Formula, Case, Functional, Remark, Result
the aqueous oxidation of the Si-H bond of Si(GeH3)2(SiH3)-H (a cluster model of SiGe) by peracetic acid, "3 further explicit waters, etchant at 1 mol/L, one-step oxidation", ωB97M-V/SMD//B3LYP-D4, "this method missed its lab check; probably too high, as this functional overestimates saddles with a long O-O bond", "electronic energy of the transition state relative to the separated reactants (Si-O forms, H-O forms, Si-H breaks, O-O breaks and H transfer) 91.5 kJ/mol"
the aqueous oxidation of the Ge-H bond of GeH(GeH3)2-H (a cluster model of germanium) by H2O2, "1 further explicit water, etchant at 1 mol/L, one-step oxidation", ωB97M-V/SMD//B3LYP-D4, "this method missed its lab check; probably too high, as this functional overestimates saddles with a long O-O bond", "electronic energy of the transition state relative to the separated reactants (Ge-O forms, H-O forms, Ge-H breaks and O-O breaks) 131.2 kJ/mol"
the aqueous oxidation of the Ge-H bond of Ge(GeH3)2(OH)-H (a cluster model of germanium) by peracetic acid, "3 further explicit waters, etchant at 1 mol/L, one-step oxidation", ωB97M-V/SMD//B3LYP-D4, "this method missed its lab check; probably too high, as this functional overestimates saddles with a long O-O bond", "electronic energy of the transition state relative to the separated reactants (Ge-O forms, H-O forms, Ge-H breaks and O-O breaks) 64.9 kJ/mol"
oxidative attack by aqueous peroxyacetic acid on the Ge–H bond of the Ge model cluster Ge(GeH3)F2-H, "3 further explicit waters, etchant at 1 mol/L, one-step oxidation", ωB97M-V/SMD//B3LYP-D4, "this method missed its lab check; probably too high, as this functional overestimates saddles with a long O-O bond", "electronic energy of the transition state relative to the separated reactants (2 Ge-O bonds form, H-O forms, Ge-H breaks, O-O breaks and 2 H transfers) 93.3 kJ/mol"
Ge-Ge bond oxidation by aqueous H2SO5 in wet etching of germanium (modeled as a GeH2(GeH3)-GeH3 cluster), "3 further explicit waters, etchant at 1 mol/L, its parts already together, one-step oxidation", ωB97M-V/SMD//B3LYP-D4, "this method missed its lab check; probably too high, as this functional overestimates saddles with a long O-O bond", "electronic energy of the transition state relative to the separated reactants (2 Ge-O bonds form, Ge-Ge breaks and O-O breaks) 96.7 kJ/mol"
wet-chemical oxidation of the Ge-H bond in Ge(GeH3)(OH)2-H (cluster model for Ge) with an aqueous H2O2 solution, "3 further explicit waters, etchant at 1 mol/L, one-step oxidation", ωB97M-V/SMD//B3LYP-D4, "this method missed its lab check; probably too high, as this functional overestimates saddles with a long O-O bond", "electronic energy of the transition state relative to the separated reactants (Ge-O forms, H-O forms, Ge-H breaks, O-O breaks and 4 H transfers) 111.4 kJ/mol"
hydrolytic cleavage by H3O⁺(aq) of the Si–O bond in Si(CH3)3-OSi(CH3)3, "3 further explicit waters, etchant at 1 mol/L, direct path with no adduct", ωB97M-V/SMD//B3LYP-D4, "this method missed its lab check; a structure keeps a stray imaginary mode; probably too high, as the hydronium must stay beside the bond", electronic energy of the transition state relative to the separated reactants (Si-O forms and Si-O breaks) 27.8 kJ/mol
aqueous oxidation of the Ge-Ge bond of GeH(GeH3)(SiH3)-GeH3 (a cluster model of SiGe) by HO2⁻, "3 further explicit waters, etchant at 1 mol/L, one-step oxidation", ωB97M-V/SMD//B3LYP-D4, "this method missed its lab check; probably too high, as this functional overestimates saddles with a long O-O bond", "electronic energy of the transition state relative to the separated reactants (2 Ge-O bonds form, Ge-Ge breaks and O-O breaks) 65.7 kJ/mol"
Si–Cl bond scission by OH⁻(aq) in the SiH2(SiH3)–Cl cluster representing a halogen-etched Si surface, "3 further explicit waters, etchant at 1 mol/L, direct path with no adduct", ωB97M-V/SMD//B3LYP-D4, "this method missed its lab check; no saddle was found, so a constrained structure stands in for it", "electronic energy of the transition state relative to the separated reactants (Si-O forms, Si-Cl breaks and H transfer) -21.8 kJ/mol"
aqueous cleavage of the Ga-O bond of Ga(OH)2(H2O)-OSi(OH)3 (a cluster model of a silicate of Ga) by water, "3 further explicit waters, in pure water, hydrolysis", ωB97M-V/SMD//B3LYP-D4, "this method missed its lab check; no saddle was found, so a constrained structure stands in for it; includes the metal's uptake of water; the metal may hold too few waters; forms with a further bridge, which can be much lower, were left out", ΔE‡ for Ga–O cleavage relative to separated reactants -38.4 kJ mol⁻¹